We ran PBEsol on the band of the antisymmetric Si-O stretch of O bonded to two Si (one mode per cell) at the reacting site before the step O-SiMe3* + SiH2(NEt2)2 → O-SiH2(NEt2)* + SiMe3(NEt2) (earlier: SiMe3(NMe2) binds at O-H and loses NMe2 as HNMe2) on (101) surface of α-cristobalite SiO2 with 4.9 Q³ silanols/nm² (1.6 nm² cell) (remark: such values missed their lab check in r2SCAN+rVV10) and found that its harmonic wavenumber is 1055 1/cm.

We ran PBEsol at r2SCAN's lattice on B(Mg)-Sc(Mg) in rock-salt MgO (charge +2, Cs symmetry, local vibrational mode: the 3rd highest of 4, mostly of atoms other than the defect's B) (remark: its lab check passed, but had no case like this) and found that its harmonic wavenumber is 842 1/cm.

We ran PBEsol on the band of the antisymmetric deformation of SiH3 bonded to O (mixed with the bend of OH bonded to Ga and In; the higher in wavenumber of 2 such; one mode per cell) at the reacting site after the step O-H* + SiH3(NiPr2) → O-SiH3* + HNiPr2 on amorphous InGaZnO4 surface model (OH coverage = 6.9 nm⁻²) (1.2 nm² cell) (remark: such values missed their lab check in r2SCAN+rVV10; one small patch, and a learned potential made the glass; the product may have lower forms) and found that its harmonic wavenumber is 932 1/cm.

When Ba(Hf)-S(O) in monoclinic HfO2 (charge +4, at a 3-fold site of O, C1 symmetry, local vibrational mode: the 2nd highest of 3, mainly a stretch of O-S) is calculated with PBEsol at r2SCAN's lattice (remark: its lab check passed, but had no case like this), the harmonic wavenumber is 901 1/cm.